Computed values

Compound & Space group & Functional & Lowest ω_opt(Γ) (< 0 if imaginary) [cm-1] \\
\hline
CdHgSSe & P3m1, no. 156 & r²SCAN & 25.46 \\